Calculated properties

gallium aluminum antimonide GaAlSb2 (space group P-4m2), point defect W_Al, ordered phase of the alloy; DD-RSH-CAM; highest stable charge state: 1 e
beta-yttrium(III) fluoride, point defect Ca_Y; r2SCAN with HSE06 band edges (remark: a further charge may be stable; this method missed its lab check); highest stable charge state: 0.00 e; lowest stable defect charge state: -1 e
ordered Ga$_{0.75}$Al$_{0.25}$P (space group P$\bar{4}$3m), bismuth replacing aluminum, an ordered alloy; r2SCAN with HSE06 band edges; highest stable charge state: 2 e; lowest stable defect charge state: 0.00 e
silicon carbodiimide nitride (space group Aea2), point defect Fe_i; r2SCAN with HSE06 band edges (remark: a lower state may be missing); highest stable charge state: 2 e
rhombohedral barium metatitanate (space group R3m), point defect Ru_Ba; DD-RSH-CAM (remark: a further charge may be stable); highest stable charge state: 4 e
YAl3N4 (space group Cm), Sr on Al's site, an ordered alloy, on the 2a site with 4 N neighbours at a mean 1.96 Å; HSE06 (remark: a lower state may be missing; a charge may not be stable; a further charge may be stable; not checked against measurements); highest stable charge state: 1 e
Al2SbAs (space group P-4m2), point defect Nb_Al, ordered phase of the alloy; r2SCAN+rVV10 with HSE06 band edges; highest stable charge state: 1 e; lowest stable defect charge state: 0.00 e
rutile germanium(IV) oxide (space group P4_2/mnm), point defect Bi_Ge; r2SCAN with HSE06 band edges (remark: this method missed its lab check); highest stable charge state: 1 e; lowest stable defect charge state: -1 e
hafnon (hafnium(IV) silicate), point defect Au_Si; DD-RSH-CAM (remark: a further charge may be stable); highest stable charge state: 1 e; lowest stable defect charge state: -3 e
rock salt lead monoselenide (space group Fm-3m), point defect Ag_i; r2SCAN+rVV10 with HSE06 band edges (remark: a lower state may be missing; this method missed its lab check); highest stable charge state: 1 e; lowest stable defect charge state: 0.00 e